Y$_2$AlGe$_2$ (P4/mbm) by GGA-PBE → calculated band gap 0.00 eV
Lu3O4Cl (P4/mmm) by HSE → calculated band gap 2.29 eV
K3BaCu7S6 (C2/m) by HSE → calculated band gap 1.15 eV
BaLa$_2$PtO$_5$ (P4/mbm) by HSE → calculated band gap 3.66 eV